Calculated properties

According to DFT-HSE06, As1 O6 Sc1 Sr2 (Fm-3m) has a volume of 11.8 Å^3/atom.

According to DFT-r2SCAN, Lu2MnPd2 (Immm) has a magnetic moment of 0.00 μB/atom.

At the diffusion Monte Carlo on cohesion (with LDA's fixed nodes, against r²SCAN) level, LiScS2 (R-3m) shows a diffusion Monte Carlo correction to the cohesive energy of -0.05 eV/atom.

At the r²SCAN+rVV10 level, orthorhombic NaOH shows a density of 2.17 g cm⁻³, a formation energy with respect to competing phases of 12 meV atom⁻¹ and a cohesive energy of the solid of 3.56 eV/atom. As measured, it has a density of 2.03 g/cm³ and a cohesive energy of 999.75 kJ/mol, or 3.4539 eV per atom (enthalpy of atomisation at 298.15 K).

According to DFT-HSE06, Cu1 I3 Mg1 (C222) has a computed band gap E_g of 3.51 eV.

According to r²SCAN+rVV10, B1 Na2 O3 Rb1 (Pmmn) has a ΔE_f of -1.96 eV/atom.

According to DFT-PBEsol, Mn1 O3 Te1 (Pnma) has a density of 6.17 g cm⁻³.

At the r²SCAN+D4 level, Bi1 Hg1 I1 O2 (C2/c) shows a density of 8.18 g cm⁻³ and a formation energy with respect to competing phases of 31 meV atom⁻¹.